Calculated properties

orthorhombic Ag2 Ba1 O3 in No. 59 | DFT-r2SCAN | d$_{NN}$(Ag–O): 2.08 Å | d$_{NN}$(Ba–O): 2.64 Å
hexagonal Al1 Mg2 Pt1 in No. 194 | DFT-r2SCAN | d$_{NN}$(Pt–Al): 2.51 Å | d$_{NN}$(Mg–Pt): 2.86 Å
triclinic C$_{10}$H$_{12}$O$_2$ in No. 2 | r2SCAN+rVV10 | d$_{NN}$(H–O): 0.99 Å | d$_{NN}$(C–H): 1.07 Å | smallest carbon–carbon separation d$_{min}$: 1.20 Å | d$_{NN}$(C–O): 1.42 Å
triclinic C$_{10}$H$_{10}$BrO$_5$P in No. 2 | r2SCAN+rVV10 | d$_{NN}$(H–O): 1.00 Å | d$_{NN}$(C–H): 1.08 Å | d$_{NN}$(C–O): 1.23 Å | smallest carbon–carbon separation d$_{min}$: 1.35 Å | d$_{NN}$(P–O): 1.51 Å | d$_{NN}$(C–Br): 1.89 Å